Computed values

| Compound | Case | Functional | Remark | ²⁷Al Fermi contact coupling A_iso [MHz] | ²⁷Al anisotropic hyperfine constant b (A∥ = a + 2b) [MHz] |
|---|---|---|---|---|---|
| wurtzite aluminum nitride | oxygen interstitial defect (Oᵢ), charge -1, spin 1/2, about Cs symmetry, nucleus: Al with 4 N at 1.91 to 1.96 Å and 1 O at 1.95 Å, 1.91 Å from the atom with the most spin, mean of 2 alike | PBEsol on HSE06 geometries | this charge is never the stable one; the isotropic part lacks core polarization | -5.84 | 2.21 |
| corundum (aluminum oxide) | hydrogen-hydrogen pair (Hᵢ–Hᵢ), charge +1, spin 1/2, about C1 symmetry, nucleus: Al with 6 O at 1.90 to 1.93 Å and 1 H at 1.98 Å, 1.98 Å from the atom with the most spin | r2SCAN on HSE06 geometries | this charge is never the stable one; the isotropic part lacks core polarization | -20.8 | 1.07 |